Within DFT (PBEsol), Al<sub>4</sub>Au<sub>4</sub>Na in I422, #97 is found to have a magnetization M of 0.0 Bohr magnetons per atom.